Calculated properties

Q: What does rev-vdW-DF2 on r²SCAN+rVV10 geometries give for the reaction Si-O + NH3 → Si-NH2 + H-O of one molecule with one Si-O bond in amorphous-phase Si$_{2}$N$_{2}$O (for one 1.63 Å Si–O bond selected for low transition-state energy, attacked Si coordinated by 3 O and 1 N, leaving O by 2 Si, Si–O–Si angle 122°) (remark: not checked against measurements; a learned potential made the glass)?
A: The energy of the molecule beside the bond before it reacts (relative to the free gas and the empty glass) is -0.97 eV.

Task: estimate the r²SCAN on r²SCAN+rVV10 geometries result for the reaction Si-O + HF → Si-F + H-O of one molecule with one Si-O bond in low-density non-crystalline SiO$_{2}$ (one site picked for a low-lying product, d(Si–O) = 1.63 Å, ∠Si–O–Si = 160°, attacked Si bound to 4 O, leaving O to 2 Si) (remark: not checked against measurements; the glass is a bond-switching model).
Answer: energy of the molecule beside the bond before it reacts (relative to the free gas and the empty glass) -0.34 eV

Task: estimate the r²SCAN on r²SCAN+rVV10 geometries result for the reaction Si-N + H2O → Si-OH + H-N of one molecule with one Si-N bond in H-containing amorphous SiBCN (8 at.% H, simulated as Si$_{28}$B$_{24}$N$_{54}$C$_{8}$H$_{10}$) (for a single 1.86 Å bond selected for its low transition-state energy, attacked Si coordinated by 3 N and 1 C, leaving N by 3 Si at 107° and 119° to that bond) (remark: not checked against measurements; the glass is a bond-switching model; this glass's gap and easiest reactions may be those of defects).
Answer: energy of the molecule beside the bond before it reacts (relative to the free gas and the empty glass) -0.66 eV

Task: estimate the rev-vdW-DF2 on r²SCAN+rVV10 geometries result for the reaction Si-CH3 + NH3 → Si-NH2 + CH4 of one molecule with one Si-CH3 bond in hydrogenated amorphous SiCN with 39 atomic percent hydrogen (simulated as Si$_{36}$N$_{22}$C$_{28}$H$_{54}$) (a single 1.85 Å bond, picked for its low product energy, between the attacked Si (bound to 2 N, 2 C) and the leaving C (bound to 3 H, 1 Si, angles to the bond 108°, 110°, 114°)) (remark: not checked against measurements; the glass is a bond-switching model).
Answer: energy of the molecule beside the bond before it reacts (relative to the free gas and the empty glass) -0.22 eV

Task: estimate the r²SCAN on r²SCAN+rVV10 geometries result for the reaction Si-O + HBr → Si-Br + H-O of one molecule with one Si-O bond in organosilicate glass (SiCOH) with CH2 as a quarter of its bridges (modelled as Si32C16O48H32) (at one 1.62 Å bond picked for a low product, with the attacked Si bonded to 4 O, and the leaving O to 2 Si at an angle of 131° to the bond) (remark: not checked against measurements; the glass is a bond-switching model).
Answer: energy of the molecule beside the bond before it reacts (relative to the free gas and the empty glass) -0.16 eV

Task: estimate the rev-vdW-DF2 on r²SCAN+rVV10 geometries result for the reaction Si-CH3 + H2 → Si-H + CH4 of one molecule with one Si-CH3 bond in low-k organosilicate glass (SiCOH) with a 2:3 CH3:Si ratio (Si$_{27}$C$_{18}$O$_{45}$H$_{54}$ supercell) (a single typical 1.84 Å bond between the attacked Si (bound to 3 O, 1 C) and the leaving C (bound to 3 H, 1 Si, angles to the bond 110°, 110°, 111°)) (remark: not checked against measurements; the glass is a bond-switching model).
Answer: energy of the molecule beside the bond before it reacts (relative to the free gas and the empty glass) -0.14 eV

Task: estimate the r²SCAN+rVV10 result for the reaction Si-Si + NH3 → Si-NH2 + H-Si of one molecule with one Si-Si bond in hydrogenated a-SiC containing 42 atom % H (Si$_{40}$C$_{44}$H$_{60}$ supercell) (one typical scissile bond of 2.21 Å, first coordination shell of the attacked Si: 1 H, 2 C, 1 Si, of the leaving Si: 3 C, 1 Si at 88°, 100° and 115° from the bond) (remark: not checked against measurements; the glass is a bond-switching model).
Answer: energy of the molecule beside the bond before it reacts (relative to the free gas and the empty glass) -0.09 eV

Task: estimate the r²SCAN on r²SCAN+rVV10 geometries result for the reaction Si-F + H2O → Si-OH + HF of one molecule with one Si-F bond in fluorosilicate glass (SiOF) with 7% F (modelled as Si36F8O68) (at one 1.58 Å bond picked for a low product, with the attacked Si bonded to 1 F and 3 O, and the leaving F to 1 Si) (remark: not checked against measurements; the glass is a bond-switching model).
Answer: energy of the molecule beside the bond before it reacts (relative to the free gas and the empty glass) -0.39 eV

Q: What does rev-vdW-DF2 on r²SCAN+rVV10 geometries give for the reaction Si-N + HF → Si-F + H-N of one molecule with one Si-N bond in H-containing amorphous SiOCN (11 at.% H, simulated as Si$_{40}$O$_{40}$N$_{18}$C$_{10}$H$_{14}$) (cleavage of one typical 1.72 Å bond between the attacked Si (bonded to 2 O, 2 N) and N (bonded to 3 Si, at 118° and 118° to the cleaved bond)) (remark: not checked against measurements; the glass is a bond-switching model)?
A: The energy of the molecule beside the bond before it reacts (relative to the free gas and the empty glass) is -0.18 eV.

Task: estimate the r²SCAN+rVV10 result for the reaction Si-O + H2O → Si-OH + H-O of one molecule with one Si-O bond in phosphosilicate glass (P/Si molar ratio 0.125, simulated as Si$_{32}$P$_{4}$O$_{74}$) (one 1.65 Å bond screened for low product energy, nearest neighbours 4 O for the attacked Si and 1 P plus 1 Si for the leaving O, whose bond angle is 130°) (remark: not checked against measurements; the glass is a bond-switching model).
Answer: energy of the molecule beside the bond before it reacts (relative to the free gas and the empty glass) -0.45 eV

Q: What does r²SCAN on r²SCAN+rVV10 geometries give for the reaction Si-O + H2 → Si-H + H-O of one molecule with one Si-O bond in OSG network (SiCOH) of composition Si$_{22}$C$_{22}$O$_{33}$H$_{66}$ with as many CH3 groups as silicon atoms (attack on Si bonded to 3 O and 1 C, cleaving one typical 1.63 Å bond to O that bridges 2 Si at 133°) (remark: not checked against measurements; the glass is a bond-switching model)?
A: The energy of the molecule beside the bond before it reacts (relative to the free gas and the empty glass) is 0.22 eV.

Task: estimate the r²SCAN on r²SCAN+rVV10 geometries result for the reaction B-O + H2 → B-H + H-O of one molecule with one B-O bond in B- and P-doped silica glass with B:P:Si = 3:2:14 (simulated as Si$_{28}$B$_{6}$P$_{4}$O$_{75}$) (one typical site, d(B–O) = 1.35 Å, ∠B–O–Si = 142°, attacked B coordination 3 O, leaving O coordination 1 B + 1 Si) (remark: not checked against measurements; the glass is a bond-switching model).
Answer: energy of the molecule beside the bond before it reacts (relative to the free gas and the empty glass) -0.02 eV